Relaxed structures from a DFT study of Be on C's site next to interstitial H in C (Fd-3m)

They can include metastable forms and reference structures, such as a clean host or a free molecule. Learned potentials proposed many of the starting structures, and made any amorphous part.

A periodic cell (BeC255H, charge -1), relaxed in DD-r2SCAN (17.3% exact exchange):
257
Lattice="-7.0913 7.0913 7.0913 7.0913 -7.0913 7.0913 7.0913 7.0913 -7.0913" pbc="T T T"
C 7.086 7.091 -7.088
C 6.202 6.206 -6.203
C 7.089 5.319 -5.318
C 6.205 4.433 -4.43
C 4.432 6.205 -4.432
C 7.975 6.206 -4.433
C 6.201 7.978 -4.433
C 4.429 9.75 -4.43
C 7.094 3.552 -3.541
C 5.317 5.318 -3.545
C 3.547 7.09 -3.547
C 7.085 7.092 -3.55
C 5.316 8.864 -3.545
C 3.54 10.631 -3.541
C 9.753 2.661 -2.657
C 4.433 4.432 -2.657
C 7.978 4.436 -2.657
C 2.663 6.205 -2.664
C 6.202 6.205 -2.66
C 4.431 7.977 -2.659
C 2.656 9.747 -2.657
C 6.203 2.678 -2.637
C 3.547 1.77 -1.771
C 7.095 1.777 -1.763
C 10.638 1.774 -1.77
C 1.774 3.543 -1.774
C 8.865 3.548 -1.771
C 5.321 3.556 -1.76
C 3.546 5.318 -1.774
C 7.089 5.321 -1.771
C 1.779 7.088 -1.781
C 5.317 7.091 -1.772
C 3.544 8.862 -1.77
C 1.77 10.635 -1.771
C 2.657 0.885 -0.883
C 6.205 0.887 -0.883
C 9.755 0.886 -0.879
C 13.294 0.886 -0.886
C 0.886 2.657 -0.887
C 4.432 2.661 -0.883
C 7.979 2.661 -0.881
C 2.66 4.431 -0.887
C 6.203 4.438 -0.879
C 4.431 6.205 -0.886
C 7.973 6.206 -0.889
C 2.659 7.977 -0.887
C 6.203 7.977 -0.886
C 0.884 9.749 -0.885
C 4.431 9.744 -0.879
C 2.656 11.521 -0.881
C 0.879 13.297 -0.879
C 3.544 -0.001 0.002
C 7.091 0 0.002
C 10.639 0.001 0.004
C 1.773 1.771 0.001
C 5.318 1.773 0.002
C 8.865 1.773 0.004
C 0.001 3.542 -0.002
C 3.546 3.545 0.001
C 7.09 3.548 0.003
C 1.775 5.317 -0.002
C 5.318 5.322 0.004
C 0.015 7.078 -0.013
C 3.544 7.091 0.001
C 7.089 7.092 0
C 1.771 8.863 0.003
C 5.316 8.861 0.004
C 3.544 10.634 0.004
C 1.769 12.41 0.003
C -0.827 6.144 0.831
C 2.658 -0.886 0.888
C 6.205 -0.887 0.887
C 9.75 -0.887 0.888
C 0.884 0.887 0.887
C 4.432 0.885 0.887
C 7.977 0.886 0.888
C 11.523 0.886 0.888
C 2.662 2.656 0.887
C 6.203 2.659 0.888
C 9.748 2.658 0.889
C 0.898 4.42 0.89
C 4.431 4.433 0.887
C 7.975 4.431 0.888
C 2.658 6.205 0.886
C 6.203 6.207 0.888
C 0.884 7.978 0.889
C 4.431 7.977 0.888
C 2.659 9.751 0.889
C 0.886 11.525 0.888
C 3.547 -1.77 1.774
C 7.091 -1.774 1.773
C 10.637 -1.774 1.773
C 1.771 0 1.772
C 5.318 -0.001 1.773
C 8.864 -0.001 1.773
C 12.408 0 1.773
C -0.003 1.773 1.772
C 3.546 1.771 1.772
C 7.088 1.77 1.774
C 10.636 1.773 1.774
C -1.775 3.547 1.774
C 1.778 3.539 1.77
C 5.317 3.547 1.772
C 8.853 3.537 1.776
C 0.011 5.306 1.764
C 3.544 5.32 1.772
C 7.09 5.319 1.774
C 1.77 7.092 1.774
C 5.317 7.092 1.773
C 0.013 8.881 1.79
C 3.545 8.864 1.774
C -1.773 10.637 1.773
C 1.781 10.646 1.776
Be -1.699 7.016 1.956
C 2.663 -2.654 2.658
C 4.432 -0.886 2.658
C 7.978 -0.888 2.659
C 2.657 0.887 2.657
C 6.203 0.885 2.658
C 9.75 0.886 2.659
C 0.884 2.659 2.658
C 4.43 2.66 2.657
C 7.971 2.654 2.658
C -0.892 4.432 2.662
C 2.658 4.433 2.658
C 6.203 4.433 2.658
C 9.731 4.416 2.656
C 0.885 6.209 2.662
C 4.431 6.207 2.658
C 7.975 6.204 2.661
C 2.659 7.979 2.661
C 6.204 7.977 2.659
C -0.81 8.062 2.74
C -2.648 9.745 2.664
C 0.901 9.769 2.656
C 3.547 -3.544 3.545
C 1.772 -1.771 3.544
C 5.319 -1.773 3.544
C 8.866 -1.775 3.544
C 3.543 0.001 3.542
C 7.091 -0.001 3.544
C 1.768 1.774 3.541
C 5.316 1.774 3.542
C 8.862 1.77 3.545
C -0.005 3.547 3.545
C 3.543 3.55 3.541
C 7.088 3.545 3.544
C 1.77 5.322 3.545
C 5.316 5.323 3.542
C 3.545 7.093 3.546
C 1.777 8.868 3.55
C 5.318 8.862 3.544
C -3.543 10.633 3.545
C -1.796 5.299 3.568
C 8.857 5.315 3.551
C -3.565 7.067 3.571
C 0.018 7.113 3.568
C -1.75 8.882 3.571
C 4.432 -2.661 4.429
C 7.979 -2.661 4.429
C 2.655 -0.885 4.427
C 6.205 -0.888 4.429
C 0.877 0.886 4.424
C 4.429 0.889 4.426
C 7.978 0.885 4.429
C -0.89 2.658 4.434
C 2.654 2.663 4.425
C 6.203 2.662 4.427
C 0.882 4.435 4.431
C 4.431 4.44 4.424
C 7.973 4.431 4.434
C -0.89 6.207 4.436
C 2.659 6.207 4.434
C 6.203 6.206 4.432
C -2.658 7.975 4.436
C 4.431 7.978 4.432
C -4.43 9.747 4.432
C -2.659 4.413 4.453
C -4.452 6.205 4.455
C 0.904 7.977 4.453
C 5.32 -3.553 5.31
C 3.544 -1.773 5.314
C 7.093 -1.775 5.313
C 1.757 0.003 5.303
C 5.316 0.001 5.312
C -0.004 1.773 5.317
C 3.537 1.78 5.304
C 7.091 1.773 5.314
C -1.778 3.535 5.33
C 1.769 3.549 5.316
C 5.315 3.56 5.303
C -3.551 5.313 5.328
C -0.003 5.321 5.32
C 3.545 5.321 5.317
C 7.088 5.319 5.32
C -5.33 7.088 5.331
C -1.774 7.091 5.322
C 1.782 7.095 5.33
C 5.317 7.092 5.319
C 4.432 -4.433 6.205
C 2.659 -2.658 6.206
C 6.201 -2.673 6.19
C 4.427 -0.887 6.194
C 7.99 -0.883 6.19
C 2.631 0.888 6.176
C 6.204 0.891 6.194
C 0.882 2.662 6.204
C 4.429 2.687 6.176
C -0.888 4.431 6.208
C 2.656 4.435 6.204
C 6.203 4.435 6.203
C -2.661 6.204 6.208
C 0.887 6.206 6.208
C 4.431 6.206 6.206
C 3.501 0.015 7.046
C 5.302 1.816 7.046
C 5.318 -5.318 7.092
C 3.546 -3.545 7.094
C 1.77 -1.771 7.092
C 5.331 -1.789 7.078
C 1.766 1.774 7.086
C -0.002 3.546 7.092
C 7.089 3.547 7.092
C 3.543 3.551 7.086
C -1.774 5.318 7.093
C 1.771 5.32 7.092
C 5.317 5.319 7.092
H 5.143 0.174 7.884
C 4.362 0.956 7.863
C 6.203 -4.432 7.978
C 4.43 -2.658 7.981
C 2.655 -0.885 7.977
C 0.884 0.886 7.978
C -0.887 2.658 7.979
C 2.658 2.659 7.978
C 6.202 2.663 7.977
C -2.66 4.432 7.979
C 0.886 4.431 7.978
C 4.431 4.433 7.978
C 3.528 -1.787 8.881
C 1.772 -0.001 8.865
C 0 1.772 8.864
C 3.554 1.764 8.866
C -1.773 3.545 8.865
C 1.773 3.545 8.863
C -0.886 4.431 9.75
C 4.346 -0.964 9.831
C 2.663 0.874 9.756
C -2.66 2.659 9.75
C 0.888 2.657 9.75
C 2.661 4.43 9.75
C -0.001 0 10.637
C 1.776 1.769 10.636
C 0.001 3.543 10.635
C 0.885 0.884 11.525
C -0.887 2.654 11.519
C -0.001 1.771 12.409

A periodic cell (BeC255H, net moment 1 μB), relaxed in r2SCAN:
257
Lattice="-7.1195 7.1195 7.1195 7.1195 -7.1195 7.1195 7.1195 7.1195 -7.1195" pbc="T T T"
C 6.23 6.228 -6.228
C 7.118 5.34 -5.34
C 5.342 7.116 -5.34
C 8.007 6.229 -4.45
C 6.229 4.45 -4.449
C 4.45 6.229 -4.449
C 3.561 3.561 -3.558
C 7.119 3.56 -3.56
C 5.339 5.34 -3.559
C 2.672 2.673 -2.667
C 6.232 2.669 -2.669
C 8.011 4.448 -2.672
C 4.452 4.451 -2.667
C 2.67 6.23 -2.668
C 6.229 6.231 -2.672
C 4.446 8.012 -2.674
C 3.56 1.78 -1.778
C 1.781 3.561 -1.778
C 5.343 3.561 -1.776
C 8.904 3.556 -1.787
C 3.561 5.34 -1.778
C 7.121 5.34 -1.781
C 5.338 7.126 -1.787
C 3.556 8.902 -1.783
C 2.671 0.892 -0.886
C 0.891 2.673 -0.887
C 4.453 2.671 -0.886
C 8.014 2.651 -0.906
C 6.243 4.447 -0.885
C 2.672 4.451 -0.887
C 0.89 6.229 -0.889
C 4.45 6.235 -0.889
C 2.665 8.012 -0.893
C 0.887 9.787 -0.887
C 0.888 13.349 -0.888
C 0 0 0
C 3.56 -0.001 0.001
C 7.12 -0.001 0
C 1.78 1.781 0.001
C 5.341 1.778 0.002
C 8.905 1.77 -0.004
C 7.139 3.538 -0.016
C 0 3.561 0.001
C 3.562 3.561 0.004
C 1.779 5.34 0.001
C 5.348 5.333 0.01
C -0.001 7.116 0.004
C 3.552 7.126 -0.001
C 1.776 8.901 0.001
C -0.002 10.679 0.002
C 8.113 4.375 0.807
C 6.154 6.369 0.815
C 2.668 -0.89 0.89
C 6.23 -0.889 0.891
C 9.789 -0.891 0.891
C 0.889 0.89 0.89
C 4.449 0.888 0.892
C 8.011 0.887 0.89
C 11.575 0.883 0.89
C 9.812 2.647 0.889
C -0.889 2.669 0.889
C 2.67 2.669 0.893
C 6.233 2.667 0.894
C 0.89 4.45 0.89
C 4.454 4.447 0.904
C -0.89 6.228 0.891
C 2.667 6.231 0.89
C 0.888 8.009 0.891
C 4.417 8.044 0.887
C -0.891 9.789 0.892
C 2.66 9.799 0.89
C 0.886 11.571 0.891
H 6.924 6.321 1.586
C 3.558 -1.779 1.78
C 7.12 -1.779 1.781
C 10.679 -1.78 1.781
C 1.777 -0.002 1.78
C 5.339 -0.001 1.781
C 8.9 -0.002 1.78
C 0 1.78 1.779
C 3.551 1.77 1.783
C 7.12 1.776 1.781
C 10.691 1.768 1.777
C 5.323 3.538 1.8
C 8.924 3.534 1.759
C -1.779 3.559 1.778
C 1.779 3.56 1.78
Be 7.135 5.116 1.796
C -0.001 5.34 1.779
C 3.557 5.34 1.782
C -1.78 7.119 1.78
C 1.777 7.12 1.78
C 5.287 7.173 1.764
C -0.001 8.899 1.781
C 3.543 8.917 1.778
C -1.78 10.68 1.781
C 1.774 10.684 1.779
C 2.668 -2.668 2.669
C 6.23 -2.667 2.669
C 9.79 -2.669 2.672
C 4.449 -0.89 2.669
C 8.01 -0.89 2.671
C -0.89 0.89 2.669
C 2.664 0.885 2.67
C 6.228 0.887 2.672
C 9.79 0.887 2.669
C -2.667 2.667 2.667
C 0.889 2.671 2.668
C 4.433 2.651 2.675
C 8.007 2.666 2.668
C 2.667 4.448 2.672
C -0.89 4.451 2.667
C -2.669 6.229 2.669
C 0.889 6.229 2.669
C 4.442 6.231 2.669
C -0.89 8.009 2.67
C 2.665 8.013 2.669
C -2.667 9.792 2.672
C 0.888 9.79 2.67
C 6.146 4.375 2.775
C 3.56 -3.558 3.558
C 7.12 -3.558 3.56
C 1.779 -1.78 3.559
C 5.342 -1.78 3.557
C 8.9 -1.78 3.561
C -0.001 0.001 3.558
C 3.557 -0.002 3.56
C 7.119 -0.002 3.561
C 10.678 0 3.559
C -1.78 1.782 3.557
C 1.777 1.779 3.559
C 5.335 1.77 3.566
C 8.897 1.779 3.558
C 7.097 3.534 3.586
C -0.001 3.565 3.555
C 3.552 3.556 3.565
C -1.78 5.341 3.558
C 1.778 5.34 3.56
C 5.315 5.324 3.582
C 8.903 5.333 3.564
C -3.558 7.119 3.56
C -0.001 7.117 3.557
C 3.556 7.121 3.559
C 7.117 7.119 3.565
C -1.779 8.9 3.56
C 1.778 8.899 3.558
C 4.456 -2.669 4.443
C 2.671 -0.891 4.447
C 6.23 -0.891 4.45
C 0.888 0.893 4.445
C -0.891 2.68 4.44
C 9.786 2.67 4.447
C -2.67 4.451 4.448
C 0.888 4.451 4.449
C -0.89 6.23 4.449
C 0.889 8.004 4.445
C 4.449 8.009 4.449
C 2.671 9.788 4.445
C 6.23 -4.446 4.45
C 8.01 -2.669 4.451
C 4.447 0.885 4.453
C 8.008 0.887 4.452
C 6.228 2.647 4.473
C 2.665 2.668 4.452
C 8.003 4.443 4.456
C 4.427 4.451 4.472
C -4.437 6.231 4.463
C 2.666 6.228 4.451
C 6.224 6.224 4.455
C -2.667 8.011 4.452
C 7.118 -5.335 5.344
C 5.342 -3.559 5.338
C 3.57 -1.782 5.328
C 7.12 -1.78 5.34
C 1.779 0.001 5.337
C 5.339 -0.003 5.342
C 8.898 0 5.339
C -0.003 1.798 5.323
C 3.557 1.778 5.341
C -1.782 3.565 5.336
C 1.777 3.562 5.341
C 5.334 3.555 5.348
C 8.896 3.559 5.341
C -3.556 5.339 5.344
C -0.001 5.341 5.339
C 7.117 5.337 5.342
C -5.34 7.119 5.342
C -1.779 7.119 5.34
C 1.779 7.117 5.338
C 5.338 7.118 5.341
C 0.002 8.89 5.332
C 3.561 8.898 5.338
C 7.116 1.768 5.352
C 3.548 5.337 5.351
C 6.23 -6.23 6.231
C 4.454 -4.452 6.227
C 2.691 -2.668 6.207
C 6.231 -2.67 6.229
C 0.888 -0.889 6.223
C 4.452 -0.892 6.228
C -0.894 0.924 6.198
C 2.668 0.889 6.23
C 6.229 0.883 6.237
C -2.676 2.68 6.225
C 0.888 2.676 6.226
C 4.446 2.668 6.235
C 6.226 4.447 6.233
C -4.452 4.451 6.231
C -0.891 4.453 6.228
C 2.663 4.451 6.236
C -2.668 6.231 6.233
C 0.889 6.229 6.23
C 4.447 6.227 6.233
C -0.889 8.008 6.229
C 2.672 8.004 6.228
C 5.342 -5.342 7.119
C 3.568 -3.564 7.114
C 1.801 -1.796 7.096
C 5.341 -1.781 7.119
C 3.56 -0.002 7.119
C -0.017 0.053 7.068
C -1.789 1.798 7.111
C 1.78 1.785 7.118
C 5.338 1.778 7.123
C -3.565 3.565 7.119
C -0.002 3.564 7.118
C 3.557 3.56 7.123
C -5.342 5.341 7.12
C -1.78 5.341 7.121
C 1.776 5.339 7.123
C 5.339 5.339 7.121
C 3.561 7.116 7.12
C 4.453 -2.672 8.007
C 2.674 -0.895 8.005
C 0.887 0.904 8.001
C 4.45 0.89 8.01
C -0.894 2.679 8.006
C 2.67 2.673 8.011
C 4.449 4.45 8.011
C -2.672 4.453 8.009
C 0.888 4.452 8.011
C 3.561 -1.782 8.897
C 1.785 0 8.897
C -0.003 1.788 8.897
C 3.563 1.784 8.899
C -1.782 3.564 8.899
C 1.78 3.562 8.901
C 2.676 -2.677 9.783
C -0.899 0.904 9.787
C 2.682 0.902 9.792
C -2.674 2.676 9.788
C 0.89 2.674 9.79
C 0.972 -0.824 9.873
C 3.56 -3.561 10.677
C -1.782 1.785 10.681
C 1.779 1.782 10.68
C 0.892 0.902 11.582

A periodic cell (BeC255H, charge -1), relaxed in r2SCAN:
257
Lattice="-7.1195 7.1195 7.1195 7.1195 -7.1195 7.1195 7.1195 7.1195 -7.1195" pbc="T T T"
C 7.115 7.119 -7.116
C 6.227 6.23 -6.228
C 7.118 5.34 -5.339
C 5.338 7.12 -5.339
C 8.007 6.23 -4.451
C 6.226 8.01 -4.451
C 6.23 4.451 -4.448
C 4.449 6.229 -4.45
C 4.447 9.789 -4.448
C 7.122 3.566 -3.555
C 5.339 5.34 -3.559
C 3.561 7.118 -3.562
C 7.114 7.121 -3.564
C 5.337 8.899 -3.559
C 3.554 10.673 -3.555
C 9.792 2.672 -2.668
C 4.451 4.45 -2.668
C 8.01 4.454 -2.668
C 2.674 6.229 -2.674
C 6.227 6.23 -2.67
C 4.448 8.009 -2.669
C 2.667 9.786 -2.668
C 6.228 2.689 -2.647
C 3.561 1.777 -1.778
C 7.123 1.785 -1.77
C 10.681 1.781 -1.777
C 1.781 3.558 -1.781
C 5.342 3.57 -1.768
C 8.9 3.562 -1.777
C 3.56 5.339 -1.781
C 7.117 5.342 -1.778
C 5.338 7.119 -1.779
C 3.558 8.897 -1.777
C 1.777 10.677 -1.777
C 2.667 0.889 -0.887
C 6.23 0.891 -0.886
C 9.794 0.89 -0.883
C 13.347 0.89 -0.889
C 0.89 2.667 -0.891
C 4.45 2.671 -0.887
C 8.011 2.672 -0.884
C 2.671 4.448 -0.891
C 6.227 4.456 -0.883
C 4.448 6.23 -0.889
C 8.005 6.231 -0.892
C 2.669 8.008 -0.89
C 6.227 8.009 -0.889
C 0.888 9.788 -0.889
C 4.449 9.783 -0.883
C 2.667 11.567 -0.884
C 0.882 13.35 -0.883
C 3.558 -0.001 0.002
C 7.119 0 0.002
C 10.681 0.001 0.004
C 1.78 1.778 0.001
C 5.339 1.78 0.002
C 8.901 1.78 0.004
C 3.56 3.559 0.001
C 7.118 3.562 0.003
C 1.783 5.338 -0.002
C 5.339 5.343 0.004
C 0.015 7.106 -0.014
C 3.558 7.119 0.001
C 7.117 7.12 0
C 1.778 8.898 0.003
C 5.337 8.896 0.004
C 3.558 10.677 0.004
C 1.776 12.459 0.003
C -0.832 6.171 0.833
C 2.668 -0.889 0.891
C 6.229 -0.891 0.891
C 9.789 -0.89 0.891
C 0.887 0.89 0.891
C 4.449 0.889 0.891
C 8.009 0.889 0.891
C 11.569 0.89 0.892
C 2.672 2.667 0.891
C 6.228 2.67 0.891
C 9.787 2.669 0.892
C 0.9 4.438 0.893
C 8.006 4.449 0.892
C 4.448 4.451 0.891
C 2.668 6.23 0.89
C 6.228 6.231 0.892
C 0.888 8.01 0.893
C 4.449 8.008 0.892
C 2.67 9.79 0.892
C 0.889 11.571 0.892
C 3.561 -1.777 1.781
C 7.119 -1.781 1.78
C 10.679 -1.781 1.78
C 1.778 0 1.78
C 5.339 -0.001 1.78
C 8.899 -0.001 1.78
C -0.003 1.78 1.779
C 3.56 1.778 1.779
C 7.116 1.777 1.781
C 10.678 1.78 1.781
C -1.782 3.561 1.781
C 1.785 3.554 1.777
C 5.338 3.561 1.78
C 8.889 3.551 1.784
C 0.009 5.329 1.77
C 3.558 5.341 1.779
C 7.118 5.34 1.781
C 1.777 7.121 1.781
C 5.338 7.12 1.78
C 0.013 8.916 1.798
C 3.559 8.899 1.781
C -1.78 10.679 1.78
C 1.788 10.689 1.784
Be -1.71 7.049 1.962
C 2.674 -2.664 2.669
C 4.45 -0.889 2.668
C 8.01 -0.891 2.669
C 2.667 0.89 2.668
C 6.228 0.889 2.668
C 9.789 0.889 2.67
C 0.887 2.67 2.668
C 4.448 2.671 2.668
C 8.003 2.665 2.669
C 9.77 4.433 2.667
C -0.896 4.45 2.673
C 2.668 4.451 2.668
C 6.228 4.451 2.669
C 0.888 6.235 2.673
C 4.448 6.232 2.669
C 8.007 6.228 2.672
C 2.669 8.011 2.672
C 6.228 8.009 2.67
C -2.659 9.784 2.675
C 0.905 9.807 2.667
C -0.814 8.094 2.75
C 3.561 -3.558 3.559
C 1.779 -1.778 3.559
C 5.34 -1.78 3.558
C 8.901 -1.782 3.558
C 3.557 0.001 3.556
C 7.119 -0.001 3.558
C 1.775 1.781 3.555
C 5.337 1.781 3.556
C 8.897 1.777 3.559
C -0.005 3.561 3.559
C 3.557 3.564 3.555
C 7.116 3.559 3.559
C -1.804 5.321 3.582
C 1.777 5.343 3.559
C 5.337 5.344 3.556
C 8.892 5.336 3.565
C -3.579 7.095 3.585
C 0.018 7.143 3.582
C 3.559 7.121 3.56
C 7.118 7.119 3.56
C -1.756 8.917 3.585
C 1.785 8.904 3.564
C 5.34 8.897 3.558
C -3.557 10.675 3.559
C 4.45 -2.672 4.446
C 8.01 -2.672 4.447
C 2.666 -0.889 4.445
C 6.23 -0.891 4.446
C 0.88 0.89 4.442
C 4.446 0.892 4.443
C 8.01 0.889 4.446
C 2.664 2.674 4.442
C 6.227 2.673 4.445
C 0.886 4.453 4.449
C 4.449 4.458 4.442
C 6.228 6.231 4.449
C -4.447 9.786 4.45
C -0.893 2.669 4.452
C -2.67 4.431 4.471
C 8.004 4.448 4.452
C -4.47 6.23 4.472
C -0.893 6.232 4.454
C 2.67 6.232 4.452
C -2.668 8.007 4.454
C 0.908 8.008 4.471
C 4.449 8.01 4.45
C 5.341 -3.568 5.332
C 3.558 -1.78 5.335
C 7.121 -1.783 5.334
C 1.764 0.003 5.324
C 5.337 0.001 5.333
C 8.906 -0.003 5.332
C -0.004 1.78 5.338
C 3.552 1.787 5.325
C 7.119 1.78 5.335
C 1.776 3.563 5.337
C 5.336 3.574 5.324
C -3.566 5.335 5.35
C -0.004 5.342 5.341
C 3.559 5.343 5.338
C 7.116 5.341 5.341
C -1.781 7.119 5.343
C 5.338 7.12 5.34
C -1.785 3.549 5.351
C -5.351 7.116 5.352
C 1.789 7.123 5.351
C 4.45 -4.45 6.229
C 2.67 -2.669 6.231
C 6.225 -2.684 6.215
C 4.444 -0.891 6.218
C 8.022 -0.887 6.215
C 2.642 0.891 6.201
C 6.229 0.894 6.218
C 0.885 2.672 6.228
C 4.447 2.697 6.201
C -0.892 4.448 6.233
C 2.666 4.453 6.228
C 6.227 4.453 6.227
C -2.672 6.228 6.233
C 0.89 6.23 6.233
C 4.449 6.231 6.23
C 5.339 -5.339 7.12
C 3.56 -3.559 7.122
C 7.12 -3.564 7.117
C 1.777 -1.778 7.12
C 5.352 -1.796 7.106
C 3.516 0.015 7.075
C 1.773 1.781 7.115
C 5.323 1.823 7.075
C -0.002 3.56 7.12
C 3.557 3.566 7.115
C 7.117 3.561 7.12
C -1.781 5.339 7.121
C 1.778 5.341 7.12
C 5.338 5.341 7.12
H 5.173 0.166 7.909
C 4.381 0.957 7.897
C 6.228 -4.45 8.01
C 4.448 -2.669 8.012
C 2.665 -0.888 8.009
C 0.888 0.89 8.009
C -0.891 2.669 8.011
C 2.668 2.67 8.01
C 6.227 2.673 8.009
C -2.67 4.449 8.011
C 0.889 4.449 8.01
C 4.449 4.451 8.009
C 3.542 -1.794 8.917
C 1.779 -0.001 8.9
C -0.001 1.779 8.899
C 3.568 1.771 8.901
C -1.78 3.559 8.9
C 1.78 3.559 8.898
C 2.674 0.878 9.794
C -2.67 2.669 9.789
C 0.891 2.667 9.789
C -0.89 4.448 9.789
C 2.671 4.447 9.789
C 4.364 -0.968 9.87
C 1.783 1.776 10.678
C 0.001 3.557 10.677
C 0.889 0.888 11.571
C -0.891 2.665 11.565
C 0 1.778 12.458
